Calculated properties

When MgNi2Si2 (Cmcm) is calculated with MACE-MPA-0 (machine-learned potential), the bulk modulus is 116 GPa.
We ran GGA-PBEsol on Lu1 P5 Y4 (I4/m) (biaxially strained by +2% in the (001) plane) and found that its reflectance at 589 nm is 37.77 %, its refractive index at 589 nm is 3.179, its extinction coefficient at 589 nm is 1.723, its refractive index at 193 nm is 1.745 and its extinction coefficient at 193 nm is 2.290.